Cl_O in a-InGaZnO₄, charge -1, as a chloride ion, with two electrons trapped near it, with Cl bonded to Zn at 2.54 Å, In at 2.59 Å; r2SCAN meta-GGA (remark: a learned potential made the glass; the ion has left its site, so it's more like an interstitial near a neutral vacancy); highest harmonic wavenumber of the defect's atoms, with the host held: 220 cm-1; Bader charge of that Cl: -0.67 e
F on O's site in amorphous In-Ga-Zn oxide (In:Ga:Zn = 1:2:1), charge +1, as a fluoride ion, with F bonded to Ga at 1.92 Å, Zn at 2.43 Å; r2SCAN meta-GGA (remark: a learned potential made the glass); highest harmonic wavenumber of the defect's atoms, with the host held: 378 cm-1; Bader charge of that F: -0.81 e
oxygen interstitial defect in amorphous In-Ga-Zn oxide of metal composition In:Ga:Zn = 5:1:6, charge -2, as an oxide ion, with O bonded to Zn at 1.87 Å, Zn at 1.94 Å, Zn at 1.99 Å, In at 2.40 Å; r2SCAN meta-GGA (remark: a learned potential made the glass); highest harmonic wavenumber of the defect's atoms, with the host held: 571 cm-1; Bader charge of that O: -1.27 e
Cl-for-O substitution in amorphous In-Ga oxide with 1 In to every 1 Ga, charge -1, as a chloride ion, with two electrons trapped near it, with Cl bonded to In at 2.60 Å, In at 2.63 Å, In at 2.73 Å; r2SCAN meta-GGA (remark: a learned potential made the glass; the ion has left its site, so it's more like an interstitial near a neutral vacancy); highest harmonic wavenumber of the defect's atoms, with the host held: 262 cm-1; Bader charge of that Cl: -0.69 e
substitutional nitrogen impurity (N_O) in amorphous In-Ga-Zn-O of composition In:Ga:Zn = 1:3:2, charge -1, as a nitride ion, with N bonded to Ga at 1.86 Å, Ga at 1.89 Å, Zn at 1.96 Å, In at 2.39 Å; r2SCAN meta-GGA (remark: a learned potential made the glass); highest harmonic wavenumber of the defect's atoms, with the host held: 729 cm-1; Bader charge of that N: -1.60 e
N-for-O substitution in amorphous In-Ga oxide with 2 In to every 1 Ga, charge -1, as a nitride ion, with N bonded to Ga at 1.85 Å, Ga at 2.00 Å, In at 2.12 Å, In at 2.13 Å; r2SCAN meta-GGA (remark: a learned potential made the glass); highest harmonic wavenumber of the defect's atoms, with the host held: 728 cm-1; Bader charge of that N: -1.62 e
a-In-Zn-O (In:Zn = 1:1) containing an O_i defect, charge -2, as an oxide ion, with O bonded to In at 2.08 Å, In at 2.09 Å, In at 2.12 Å; r2SCAN meta-GGA (remark: a learned potential made the glass); highest harmonic wavenumber of the defect's atoms, with the host held: 599 cm-1; Bader charge of that O: -1.29 e
substitutional chlorine impurity (Cl_O) in amorphous In-Ga-Zn-O of composition In:Ga:Zn = 2:2:1, charge -1, as a chloride ion, with two electrons trapped near it, with Cl bonded to In at 2.48 Å, In at 2.49 Å, In at 2.70 Å; r2SCAN meta-GGA (remark: a learned potential made the glass); highest harmonic wavenumber of the defect's atoms, with the host held: 296 cm-1; Bader charge of that Cl: -0.65 e